According to r2SCAN meta-GGA, an O atom (bonded to 2 In and 2 Ga; 2.59 Å from the defect) at an O vacancy holding two H (charge 0; as two H on metals; the missing O was bonded to 3 In and 1 Zn; nearest metals Zn at 1.9 Å, In at 2.2 Å, In at 2.2 Å, In at 2.3 Å and Zn at 3.0 Å) in am-InGaZnO₄ (remark: not checked against measurements; a learned potential made the glass; with the core hole its sign may differ) has an initial-state O 1s binding-energy shift (relative to its element's mean in the defect-free film) of -0.48 eV and an initial-state O 1s binding-energy shift (relative to the same atom without the defect) of -0.12 eV.